Relaxed structures from a DFT study of CH3CHCH2 adsorbed on Ir(211) precovered with 7.3 CO per nm²

They can include metastable forms and reference structures, such as a clean host or a free molecule. Learned potentials proposed many of the starting structures, and made any amorphous part.

A slab (C11H6Ir72O8), relaxed in rev-vdW-DF2 with the first 36 atoms held:
97
Lattice="10.5678 0 0 -2.1136 10.3543 0 0 0 25" pbc="T T F"
Ir 9.511 0.863 6
Ir 7.397 2.589 6
Ir 5.284 4.314 6
Ir 3.17 6.04 6
Ir 1.057 7.766 6
Ir -1.057 9.492 6
Ir 3.523 0 6.788
Ir 1.409 1.726 6.788
Ir -0.705 3.451 6.788
Ir 7.75 5.177 6.788
Ir 5.636 6.903 6.788
Ir 3.523 8.629 6.788
Ir 5.988 0.863 7.575
Ir 3.875 2.589 7.575
Ir 1.761 4.314 7.575
Ir -0.352 6.04 7.575
Ir 8.102 7.766 7.575
Ir 5.988 9.492 7.575
Ir 0 0 8.363
Ir 8.454 1.726 8.363
Ir 6.341 3.451 8.363
Ir 4.227 5.177 8.363
Ir 2.114 6.903 8.363
Ir 0 8.629 8.363
Ir 2.466 0.863 9.151
Ir 0.352 2.589 9.151
Ir 8.806 4.314 9.151
Ir 6.693 6.04 9.151
Ir 4.579 7.766 9.151
Ir 2.466 9.492 9.151
Ir 7.045 0 9.938
Ir 4.932 1.726 9.938
Ir 2.818 3.451 9.938
Ir 0.705 5.177 9.938
Ir -1.409 6.903 9.938
Ir 7.045 8.629 9.938
Ir 9.497 0.845 10.708
Ir 7.386 2.583 10.714
Ir 5.285 4.305 10.706
Ir 3.157 6.025 10.699
Ir 1.048 7.766 10.708
Ir -1.06 9.479 10.715
Ir 1.408 1.708 11.471
Ir 9.848 3.446 11.47
Ir 7.737 5.165 11.515
Ir 5.627 6.889 11.488
Ir 3.508 8.613 11.489
Ir 1.398 10.339 11.52
Ir 5.974 0.856 12.298
Ir 3.889 2.579 12.283
Ir 1.774 4.331 12.262
Ir -0.368 6.048 12.287
Ir 8.099 7.751 12.298
Ir 5.993 9.499 12.299
Ir 10.558 0.018 13.076
Ir 8.472 1.716 13.07
Ir 6.33 3.439 13.057
Ir 4.211 5.179 13.076
Ir 2.112 6.881 13.089
Ir -0.011 8.615 13.055
Ir 0.354 2.593 13.757
Ir 4.569 7.749 13.768
Ir 2.405 0.839 13.987
Ir 8.793 4.249 13.98
Ir 6.631 6.001 13.981
Ir 2.438 9.419 13.983
Ir 2.754 3.456 14.546
Ir 7.055 0.003 14.59
Ir 4.95 1.76 14.597
Ir 0.705 5.095 14.571
Ir -1.37 6.94 14.598
Ir 7.049 8.642 14.592
C 1.91 0.514 15.739
C 8.451 3.619 15.685
C 6.262 5.711 15.765
C 2.26 8.933 15.755
H 3.706 5.206 16.311
C 7.104 0.205 16.443
C 4.948 2.173 16.403
C 2.851 4.524 16.37
C -0.88 7.198 16.364
C 7.229 8.749 16.445
C 1.545 5.191 16.539
O 8.231 3.224 16.749
H 1.623 6.272 16.718
O 1.605 0.336 16.84
O 6.06 5.554 16.894
O 2.18 8.652 16.874
H 3.033 3.715 17.095
H 0.575 3.405 17.317
O 4.979 2.443 17.531
C 0.62 4.486 17.518
H -0.4 4.883 17.534
O -0.557 7.436 17.453
O 7.143 0.327 17.592
O 7.342 8.824 17.593
H 1.032 4.618 18.535

A slab (C11H6Ir72O8), relaxed in rev-vdW-DF2 with the first 36 atoms held:
97
Lattice="10.5678 0 0 -2.1136 10.3543 0 0 0 25" pbc="T T F"
Ir 9.511 0.863 6
Ir 7.397 2.589 6
Ir 5.284 4.314 6
Ir 3.17 6.04 6
Ir 1.057 7.766 6
Ir -1.057 9.492 6
Ir 3.523 0 6.788
Ir 1.409 1.726 6.788
Ir -0.705 3.451 6.788
Ir 7.75 5.177 6.788
Ir 5.636 6.903 6.788
Ir 3.523 8.629 6.788
Ir 5.988 0.863 7.575
Ir 3.875 2.589 7.575
Ir 1.761 4.314 7.575
Ir -0.352 6.04 7.575
Ir 8.102 7.766 7.575
Ir 5.988 9.492 7.575
Ir 0 0 8.363
Ir 8.454 1.726 8.363
Ir 6.341 3.451 8.363
Ir 4.227 5.177 8.363
Ir 2.114 6.903 8.363
Ir 0 8.629 8.363
Ir 2.466 0.863 9.151
Ir 0.352 2.589 9.151
Ir 8.806 4.314 9.151
Ir 6.693 6.04 9.151
Ir 4.579 7.766 9.151
Ir 2.466 9.492 9.151
Ir 7.045 0 9.938
Ir 4.932 1.726 9.938
Ir 2.818 3.451 9.938
Ir 0.705 5.177 9.938
Ir -1.409 6.903 9.938
Ir 7.045 8.629 9.938
Ir 9.501 0.853 10.707
Ir 7.389 2.578 10.713
Ir 5.277 4.305 10.704
Ir 3.156 6.03 10.705
Ir 1.056 7.766 10.71
Ir -1.066 9.475 10.714
Ir 1.408 1.708 11.471
Ir 9.839 3.45 11.479
Ir 7.746 5.168 11.481
Ir 5.618 6.894 11.486
Ir 3.509 8.603 11.525
Ir 1.396 10.344 11.516
Ir 5.98 0.847 12.297
Ir 3.894 2.577 12.289
Ir 1.769 4.33 12.26
Ir -0.354 6.043 12.288
Ir 8.099 7.758 12.292
Ir 5.985 9.497 12.304
Ir 10.555 0.021 13.075
Ir 8.466 1.72 13.073
Ir 6.334 3.457 13.077
Ir 4.232 5.156 13.083
Ir 2.097 6.874 13.072
Ir -0.011 8.619 13.052
Ir 0.345 2.599 13.759
Ir 6.682 6.015 13.764
Ir 2.404 0.843 13.982
Ir 8.769 4.27 13.986
Ir 4.576 7.698 13.985
Ir 2.424 9.442 13.966
Ir 2.743 3.442 14.543
Ir 7.081 0.045 14.598
Ir 4.957 1.76 14.592
Ir 0.709 5.084 14.595
Ir -1.387 6.926 14.588
Ir 7.078 8.624 14.592
C 1.833 0.544 15.718
C 8.238 3.853 15.706
C 4.462 7.227 15.764
C 2.135 9.075 15.755
C -0.844 7.176 16.342
C 7.272 0.344 16.426
C 4.953 2.142 16.408
C 7.238 8.682 16.45
C 2.73 4.233 16.489
H 3.672 4.772 16.64
C 1.492 5.035 16.598
O 1.473 0.396 16.806
O 7.889 3.608 16.78
H 1.675 6.101 16.808
O 4.426 6.967 16.892
O 1.984 8.874 16.883
H 2.704 3.318 17.104
H 0.304 3.344 17.279
O -0.513 7.418 17.427
O 4.974 2.387 17.541
C 0.46 4.407 17.523
H -0.509 4.912 17.526
O 7.417 0.559 17.554
O 7.337 8.715 17.601
H 0.852 4.454 18.556

A slab (C11H6Ir72O8), relaxed in rev-vdW-DF2 with the first 36 atoms held:
97
Lattice="10.5678 0 0 -2.1136 10.3543 0 0 0 25" pbc="T T F"
Ir 9.511 0.863 6
Ir 7.397 2.589 6
Ir 5.284 4.314 6
Ir 3.17 6.04 6
Ir 1.057 7.766 6
Ir -1.057 9.492 6
Ir 3.523 0 6.788
Ir 1.409 1.726 6.788
Ir -0.705 3.451 6.788
Ir 7.75 5.177 6.788
Ir 5.636 6.903 6.788
Ir 3.523 8.629 6.788
Ir 5.988 0.863 7.575
Ir 3.875 2.589 7.575
Ir 1.761 4.314 7.575
Ir -0.352 6.04 7.575
Ir 8.102 7.766 7.575
Ir 5.988 9.492 7.575
Ir 0 0 8.363
Ir 8.454 1.726 8.363
Ir 6.341 3.451 8.363
Ir 4.227 5.177 8.363
Ir 2.114 6.903 8.363
Ir 0 8.629 8.363
Ir 2.466 0.863 9.151
Ir 0.352 2.589 9.151
Ir 8.806 4.314 9.151
Ir 6.693 6.04 9.151
Ir 4.579 7.766 9.151
Ir 2.466 9.492 9.151
Ir 7.045 0 9.938
Ir 4.932 1.726 9.938
Ir 2.818 3.451 9.938
Ir 0.705 5.177 9.938
Ir -1.409 6.903 9.938
Ir 7.045 8.629 9.938
Ir 9.5 0.846 10.701
Ir 7.381 2.577 10.706
Ir 5.277 4.31 10.706
Ir 3.165 6.033 10.706
Ir 1.047 7.755 10.716
Ir -1.063 9.479 10.71
Ir 1.407 1.702 11.471
Ir 9.848 3.446 11.454
Ir 7.734 5.179 11.472
Ir 5.627 6.888 11.517
Ir 3.512 8.617 11.51
Ir 1.397 10.343 11.513
Ir 5.97 0.865 12.304
Ir 3.861 2.589 12.291
Ir 1.766 4.317 12.266
Ir -0.342 6.044 12.315
Ir 8.095 7.759 12.3
Ir 5.976 9.491 12.305
Ir 10.545 0.015 13.069
Ir 8.464 1.739 13.094
Ir 6.356 3.436 13.076
Ir 4.225 5.162 13.054
Ir 2.11 6.894 13.059
Ir -0.013 8.622 13.052
Ir 0.318 2.588 13.743
Ir 8.804 4.279 13.754
Ir 2.382 0.82 13.987
Ir 6.691 5.959 13.979
Ir 4.557 7.724 13.965
Ir 2.431 9.46 13.967
Ir 2.782 3.447 14.522
Ir 7.092 0.073 14.598
Ir 4.92 1.78 14.603
Ir 0.658 5.098 14.619
Ir -1.365 6.927 14.594
Ir 7.073 8.652 14.599
C 1.826 0.478 15.711
C 6.616 5.338 15.721
C 4.3 7.219 15.721
C 2.1 9.091 15.75
H -0.071 2.394 16.267
C 1.848 4.503 16.343
C 7.314 0.629 16.358
C 4.788 2.179 16.413
H 2.344 3.467 16.438
C -0.958 7.235 16.375
C 7.144 8.786 16.455
C 0.446 4.473 16.687
H 2.479 5.298 16.747
O 1.477 0.293 16.799
O 6.604 4.952 16.812
O 4.173 6.908 16.83
H 9.155 3.39 16.876
O 1.912 8.892 16.873
C -0.33 3.216 16.959
H 0.132 5.313 17.309
O 7.524 1.024 17.427
O 4.703 2.428 17.544
O -0.685 7.461 17.479
O 7.182 8.864 17.609
H -0.127 2.862 17.986

A slab (C11H6Ir72O8), relaxed in rev-vdW-DF2 with the first 36 atoms held:
97
Lattice="10.5678 0 0 -2.1136 10.3543 0 0 0 25" pbc="T T F"
Ir 9.511 0.863 6
Ir 7.397 2.589 6
Ir 5.284 4.314 6
Ir 3.17 6.04 6
Ir 1.057 7.766 6
Ir -1.057 9.492 6
Ir 3.523 0 6.788
Ir 1.409 1.726 6.788
Ir -0.705 3.451 6.788
Ir 7.75 5.177 6.788
Ir 5.636 6.903 6.788
Ir 3.523 8.629 6.788
Ir 5.988 0.863 7.575
Ir 3.875 2.589 7.575
Ir 1.761 4.314 7.575
Ir -0.352 6.04 7.575
Ir 8.102 7.766 7.575
Ir 5.988 9.492 7.575
Ir 0 0 8.363
Ir 8.454 1.726 8.363
Ir 6.341 3.451 8.363
Ir 4.227 5.177 8.363
Ir 2.114 6.903 8.363
Ir 0 8.629 8.363
Ir 2.466 0.863 9.151
Ir 0.352 2.589 9.151
Ir 8.806 4.314 9.151
Ir 6.693 6.04 9.151
Ir 4.579 7.766 9.151
Ir 2.466 9.492 9.151
Ir 7.045 0 9.938
Ir 4.932 1.726 9.938
Ir 2.818 3.451 9.938
Ir 0.705 5.177 9.938
Ir -1.409 6.903 9.938
Ir 7.045 8.629 9.938
Ir 9.5 0.851 10.714
Ir 7.387 2.575 10.717
Ir 5.284 4.306 10.707
Ir 3.166 6.029 10.692
Ir 1.044 7.758 10.699
Ir -1.066 9.484 10.712
Ir 1.402 1.707 11.506
Ir 9.85 3.441 11.5
Ir 7.735 5.169 11.514
Ir 5.63 6.878 11.483
Ir 3.515 8.616 11.462
Ir 1.395 10.35 11.473
Ir 5.986 0.872 12.298
Ir 3.878 2.584 12.281
Ir 1.756 4.316 12.27
Ir -0.363 6.044 12.289
Ir 8.095 7.761 12.299
Ir 5.998 9.495 12.3
Ir 8.449 1.715 13.06
Ir 6.326 3.446 13.055
Ir 4.194 5.174 13.084
Ir 2.109 6.902 13.099
Ir 0.014 8.613 13.079
Ir 8.45 10.342 13.051
Ir 4.537 7.754 13.758
Ir 2.46 9.447 13.753
Ir 2.463 0.803 13.976
Ir 0.335 2.549 13.963
Ir 8.78 4.287 13.97
Ir 6.616 6.017 13.977
Ir 4.959 1.744 14.592
Ir 2.79 3.47 14.564
Ir 0.747 5.166 14.563
Ir -1.394 6.93 14.598
Ir 7.056 8.671 14.595
Ir 4.864 10.284 14.614
C 2.333 0.145 15.704
C 0.031 2.045 15.718
C 8.308 3.82 15.699
C 6.138 5.844 15.753
H 3.16 7.085 16.16
C 4.97 2.198 16.392
C 1.738 5.479 16.438
C -1.125 6.904 16.432
C 7.317 8.962 16.417
C 2.746 4.401 16.465
H 1.515 7.656 16.542
C 4.631 10.148 16.455
H 3.763 4.735 16.699
C 2.251 6.868 16.747
O -0.122 1.749 16.825
O 8.017 3.549 16.784
O 0.164 10.09 16.784
O 5.856 5.77 16.873
H 0.828 5.224 17.019
H 2.461 3.533 17.087
O 5.013 2.484 17.515
O 7.497 9.172 17.54
O -0.964 6.88 17.581
O 4.457 10.026 17.592
H 2.525 6.924 17.816

A slab (C11H6Ir72O8), relaxed in rev-vdW-DF2 with the first 36 atoms held:
97
Lattice="10.5678 0 0 -2.1136 10.3543 0 0 0 25" pbc="T T F"
Ir 9.511 0.863 6
Ir 7.397 2.589 6
Ir 5.284 4.314 6
Ir 3.17 6.04 6
Ir 1.057 7.766 6
Ir -1.057 9.492 6
Ir 3.523 0 6.788
Ir 1.409 1.726 6.788
Ir -0.705 3.451 6.788
Ir 7.75 5.177 6.788
Ir 5.636 6.903 6.788
Ir 3.523 8.629 6.788
Ir 5.988 0.863 7.575
Ir 3.875 2.589 7.575
Ir 1.761 4.314 7.575
Ir -0.352 6.04 7.575
Ir 8.102 7.766 7.575
Ir 5.988 9.492 7.575
Ir 0 0 8.363
Ir 8.454 1.726 8.363
Ir 6.341 3.451 8.363
Ir 4.227 5.177 8.363
Ir 2.114 6.903 8.363
Ir 0 8.629 8.363
Ir 2.466 0.863 9.151
Ir 0.352 2.589 9.151
Ir 8.806 4.314 9.151
Ir 6.693 6.04 9.151
Ir 4.579 7.766 9.151
Ir 2.466 9.492 9.151
Ir 7.045 0 9.938
Ir 4.932 1.726 9.938
Ir 2.818 3.451 9.938
Ir 0.705 5.177 9.938
Ir -1.409 6.903 9.938
Ir 7.045 8.629 9.938
Ir 9.493 0.842 10.704
Ir 7.382 2.573 10.712
Ir 5.284 4.306 10.697
Ir 3.157 6.027 10.695
Ir 1.037 7.754 10.711
Ir -1.061 9.484 10.707
Ir 1.403 1.704 11.471
Ir 9.835 3.428 11.478
Ir 7.725 5.18 11.484
Ir 5.631 6.9 11.484
Ir 3.51 8.621 11.488
Ir 1.397 10.347 11.514
Ir 5.965 0.862 12.311
Ir 3.871 2.59 12.281
Ir 1.778 4.317 12.256
Ir -0.348 6.047 12.312
Ir 8.102 7.763 12.296
Ir 5.989 9.501 12.303
Ir 10.552 0.027 13.062
Ir 6.348 3.445 13.071
Ir 4.228 5.185 13.058
Ir 2.129 6.89 13.055
Ir -0.022 8.623 13.054
Ir 8.482 1.77 13.231
Ir 0.374 2.623 13.77
Ir 8.82 4.337 13.779
Ir 4.564 7.733 13.765
Ir 2.383 0.822 13.985
Ir 6.634 5.976 13.994
Ir 2.409 9.402 13.982
Ir 2.831 3.453 14.512
Ir 4.907 1.769 14.601
Ir 0.715 5.173 14.609
Ir 9.152 6.877 14.599
Ir 7.069 8.645 14.585
Ir 4.886 10.296 14.717
C 8.172 1.577 15.2
C 1.97 8.743 15.648
C 6.217 5.587 15.747
C 1.934 0.536 15.751
O 8.47 2.102 16.218
C 2.242 4.862 16.18
H 2.959 5.685 16.252
C 4.974 2.132 16.421
H 2.701 3.839 16.45
C 7.3 9.072 16.382
C -1.375 6.911 16.454
C 4.538 9.928 16.513
O 1.701 8.328 16.696
C 0.933 5.025 16.761
O 1.678 0.383 16.869
O 5.954 5.364 16.852
H 0.398 2.931 16.957
H 0.778 6.009 17.21
C 0.208 3.9 17.44
H 9.691 4.062 17.46
O 7.459 9.399 17.481
O 5.037 2.382 17.552
O -1.37 6.925 17.614
O 4.334 9.722 17.629
H 0.55 3.837 18.489

A slab (C8Ir72O8), relaxed in rev-vdW-DF2 with the first 36 atoms held:
88
Lattice="10.5678 0 0 -2.1136 10.3543 0 0 0 25" pbc="T T F"
Ir 9.511 0.863 6
Ir 7.397 2.589 6
Ir 5.284 4.314 6
Ir 3.17 6.04 6
Ir 1.057 7.766 6
Ir -1.057 9.492 6
Ir 3.523 0 6.788
Ir 1.409 1.726 6.788
Ir -0.705 3.451 6.788
Ir 7.75 5.177 6.788
Ir 5.636 6.903 6.788
Ir 3.523 8.629 6.788
Ir 5.988 0.863 7.575
Ir 3.875 2.589 7.575
Ir 1.761 4.314 7.575
Ir -0.352 6.04 7.575
Ir 8.102 7.766 7.575
Ir 5.988 9.492 7.575
Ir 0 0 8.363
Ir 8.454 1.726 8.363
Ir 6.341 3.451 8.363
Ir 4.227 5.177 8.363
Ir 2.114 6.903 8.363
Ir 0 8.629 8.363
Ir 2.466 0.863 9.151
Ir 0.352 2.589 9.151
Ir 8.806 4.314 9.151
Ir 6.693 6.04 9.151
Ir 4.579 7.766 9.151
Ir 2.466 9.492 9.151
Ir 7.045 0 9.938
Ir 4.932 1.726 9.938
Ir 2.818 3.451 9.938
Ir 0.705 5.177 9.938
Ir -1.409 6.903 9.938
Ir 7.045 8.629 9.938
Ir 9.493 0.841 10.711
Ir 7.386 2.581 10.717
Ir 5.286 4.308 10.707
Ir 3.16 6.027 10.698
Ir 1.051 7.766 10.707
Ir -1.062 9.479 10.717
Ir 1.403 1.705 11.469
Ir 9.845 3.441 11.469
Ir 7.735 5.16 11.52
Ir 5.628 6.891 11.483
Ir 3.513 8.618 11.483
Ir 1.396 10.336 11.52
Ir 5.964 0.862 12.312
Ir 3.887 2.568 12.258
Ir 1.767 4.32 12.255
Ir -0.373 6.048 12.257
Ir 8.107 7.74 12.312
Ir 5.993 9.495 12.303
Ir 10.557 0.011 13.077
Ir 8.468 1.717 13.077
Ir 6.327 3.436 13.06
Ir 4.213 5.178 13.088
Ir 2.118 6.889 13.088
Ir -0.012 8.612 13.06
Ir 0.351 2.587 13.752
Ir 4.566 7.749 13.765
Ir 2.401 0.838 13.995
Ir 8.796 4.245 13.994
Ir 6.631 6 13.984
Ir 2.44 9.423 13.984
Ir 2.751 3.463 14.496
Ir 0.731 5.113 14.496
Ir 7.058 0.006 14.594
Ir 4.923 1.774 14.607
Ir -1.358 6.904 14.606
Ir 7.049 8.638 14.594
C 1.903 0.466 15.737
C 8.534 3.69 15.739
C 6.13 5.673 15.738
C 2.23 8.877 15.742
C 7.109 0.27 16.441
C 4.777 2.28 16.393
C -0.805 6.858 16.385
C 7.304 8.705 16.442
O 1.599 0.232 16.826
O 8.369 3.352 16.831
O 5.829 5.492 16.837
O 2.119 8.554 16.845
O 4.724 2.585 17.51
O -0.48 6.867 17.496
O 7.16 0.433 17.584
O 7.453 8.762 17.587
